DFT results

Crystal  Functional  Remark  Result
Ni(001) coating on SrMoO4(001) (scheelite structure)  r²SCAN+rVV10  this method failed a lab check: a work of adhesion's change between two substrates  work of separation 1.22 J/m²; work of adhesion (at most twice the metal's surface energy) 1.22 J/m²; contact angle 126 degrees
Fm-3m YSe(100) on Fm-3m PaAs(100)  r²SCAN+rVV10  -  work of separation 2.00 J/m²; shortest distance across 2.82 Å; contact potential -0.67 eV
Zn(0001) coating on SrO-ended SrTiO3(001) (cubic perovskite structure)  r²SCAN+rVV10  this method failed a lab check: a work of adhesion's change between two substrates  work of separation 0.72 J/m²; work of adhesion (at most twice the metal's surface energy) 0.72 J/m²
Fm-3m ZrN(100) on Pnnm Zr2Se(100)  r²SCAN+rVV10  -  work of separation 1.30 J/m²; shortest distance across 2.28 Å; contact potential -1.75 eV
Pm-3m HoHg(110) on Fd-3m La2Zr2O7(110)  r²SCAN+rVV10  this method failed a lab check: work of separation  work of separation 1.32 J/m²
I4/mmm NbPd3(112) on Fm-3m Rh(111)  r²SCAN+rVV10  -  work of separation 4.91 J/m²; shortest distance across 2.60 Å; contact potential -0.21 eV
P6/mmm YSi2(11-20) on Pnma NiGe(101)  r²SCAN+rVV10  -  work of separation 2.29 J/m²; shortest distance across 2.19 Å; contact potential -0.99 eV
I4/mmm SnF4(001) on I4/mmm BaO2(001)  r²SCAN+rVV10  -  work of separation 0.33 J/m²; shortest distance across 2.64 Å; interface dipole 2.54 eV